formula, case, method, remark, result
hydroxylated α-cristobalite SiO2(101) with 4.9 single silanols per nm², "reaction O-SiH(NMe2)2* → O-SiH2(NMe2)* + MeN=CH2 (β-hydride elimination; following O-H* + SiH(NMe2)3 → O-SiH(NMe2)2* + HNMe2; the grafted Si is bonded to one O of the surface), 1.63 nm² surface cell", HSE06-D3(BJ)//r2SCAN+rVV10, not checked against measurements, "overall reaction energy, products separated 2.34 eV; energy of reaction to the separated products, best of the sites examined 2.13 eV; reaction energy, final state = products on the surface before desorption 1.66 eV; E_des of the gaseous product 0.68 eV"
"AlN(0001) (top-layer Al sites: 75% Al-OH, 25% Al-H2O)", "etch step *Al + *OH + HF(g) + HF(g) → *Al-F + HF(g) + H2O(g) (HF turning OH into H2O, with a second HF as the proton's relay), 1.00 nm² surface cell", r2SCAN+rVV10, "not checked against measurements; the polar slab has an unscreened field; the surface is metastable, as it has a lower form", reaction energy from separated reactants to separated products at the most favorable site found -0.52 eV
the reaction Ta(CH3)3* → Ta(CH3)2* + CH3* on Si-terminated TaSi2(10-12), -, optB88-vdW//rev-vdW-DF2, this method puts whole depositions too far uphill; the surface itself rearranges, "reaction energy E_rxn, non-interacting separate adsorbates -0.48 eV"
the reaction SiHI3* → SiHI2* + I* on Si-terminated C49-TiSi2(021) (axes a < c < b), -, RPBE//rev-vdW-DF2, not checked against measurements; the surface itself rearranges, "reaction energy E_rxn, non-interacting separate adsorbates -0.94 eV"
bimolecular surface reaction of N(CH3)2 and H2O adsorbates to HN(CH3)2 and OH adsorbates on the (321) face of molybdenum, -, rev-vdW-DF2, not checked against measurements, "reaction energy E_rxn, non-interacting separate adsorbates -0.51 eV"
"TiN(111), with a full layer of O in the places of the next N, and H on one O in three, carrying the product of O-H* + MoO2Cl2 → O-MoO2Cl* + HCl", "reaction MoO2Cl* + H2 → MoHO2* + HCl, 0.93 nm² supercell", rev-vdW-DF2//r2SCAN+rVV10, not checked against measurements, "reaction energy to the fully separated products, referenced to the separated reactants 1.38 eV"
clean cobalt (0001) surface, "reaction WF6 → WF5* + F*, 0.84 nm² supercell", r2SCAN+rVV10, not checked against measurements, "energy of the adsorbed products relative to the separated reactants, with surface annealing -1.29 eV"
clean ruthenium (0001) surface, "reaction [C6H17N2Si]* + Ru(PhEt)(Et-chd) → [C6H17N2Si]Ru(PhEt)* + Et-chd (Ru(PhEt)(Et-chd) = (1-ethyl-1,4-cyclohexadiene)(ethylbenzene)ruthenium) at a full inhibitor layer of bis(dimethylamino)dimethylsilane (bound by SiMe2(NMe2)2 → SiC6H17N2* + ½ H2; 1.9 per nm²), 1.57 nm² supercell", rev-vdW-DF2//r2SCAN+rVV10, not checked against measurements; the separated products may be too high, "reaction energy to the fully separated products, referenced to the separated reactants 1.88 eV"
amorphous Al2O3 with 7.2 OH per nm², "reaction [C6H6N]* + Ru(tmm)(CO)3 → [C6H6N]Ru(tmm)(CO)2* + CO (Ru(tmm)(CO)3 = tricarbonyl(trimethylenemethane)ruthenium) at a full inhibitor layer of aniline (bound by aniline + OH* → C6H6N* + H2O; 4.5 per nm²), less one molecule per cell,, 1.11 nm² cell", optB88-vdW//r2SCAN+rVV10, not checked against measurements; one patch of a glass that a learned potential made; the slab has a lower form, "reaction energy before product desorption, relative to the separated reactants 0.73 eV; reaction energy to the fully separated products, referenced to the separated reactants 0.91 eV"
the reaction PF3* → PF2* + F* on Al/Ni-terminated NiAl(110), -, rev-vdW-DF2, not checked against measurements, "reaction energy E_rxn, non-interacting separate adsorbates -0.15 eV"
"cleavage of hydrogen from surface-bound SiH3Cl, with SiH2Cl and H both staying adsorbed, on tetragonal WSi2(112) terminated by silicon", -, r2SCAN+rVV10//rev-vdW-DF2, not checked against measurements, "reaction energy E_rxn, non-interacting separate adsorbates -1.35 eV"
O* + NH3* → OH* + NH2* on Si-terminated CoSi2(111), -, RPBE//rev-vdW-DF2, not checked against measurements, "reaction energy E_rxn, non-interacting separate adsorbates -0.51 eV"
the reaction CH3N(CH3)CH2CHN(CH3)CH3* → CH3N(CH3)CH2CN(CH3)CH3* + H* on Ni(111), -, r2SCAN+rVV10//rev-vdW-DF2, not checked against measurements, "reaction energy E_rxn, non-interacting separate adsorbates -0.26 eV"
bare W(110), "reaction HfI4 → HfI3* + I* at a full inhibitor layer of ethanol (bound by EtOH → C2H5O* + ½ H2; 6.7 per nm²), less one molecule per cell,, 1.48 nm² cell", r2SCAN+rVV10, "not checked against measurements; the inhibitors move aside, over an unknown barrier; the reference layer relaxed to a lower form", "reaction energy before product desorption, relative to the separated reactants -0.77 eV"
Cu(111): cyclo[CH(O)CHCHCHCHCHCHCH]* → cyclo[C(O)CHCHCHCHCHCHCH]* + H*, -, optB88-vdW//rev-vdW-DF2, not checked against measurements, "reaction energy E_rxn, non-interacting separate adsorbates -0.47 eV"
the reaction SiH2F2* → SiH2F* + F* on Si-terminated MnP-type RhSi(011) (axes b < a < c), -, r2SCAN+rVV10//rev-vdW-DF2, not checked against measurements, "reaction energy E_rxn, non-interacting separate adsorbates -0.99 eV"